Compound & Symmetry & Functional & Smallest principal value of the plasma frequency tensor [eV] & Maximum plasma frequency over all directions [eV] & Root mean square Fermi velocity [10⁵ m/s] & ρλ product [10⁻¹⁶ Ω m²] & Best-axis ρλ product [10⁻¹⁶ Ω m²] & ρλ figure of merit along the least favorable axis [10⁻¹⁶ Ω m²] \\
\hline
VTa3BC3 & Cmcm & DFT-PBEsol & 2.17 & 5.65 & 5.05 & 12.5 & 9.0 & 55.6 \\
PdTl & P6/mmm & DFT-r2SCAN & 3.33 & 7.67 & 6.82 & 14.2 & 7.1 & 28.8 \\
Th2Pd2Se & I4/mmm & DFT-PBE & 0.90 & 4.25 & 5.08 & 21.8 & 15.1 & 208.5 \\